Simulation summary

SiBr3* on W(110) by rev-vdW-DF2 (remark: some starts fell apart, so it may be short-lived) -> shortest bond from adsorbate Si to surface W 2.44 Å, shortest bond from adsorbate Br to surface W 2.71 Å, longest Br-Si bond length within the adsorbate 2.43 Å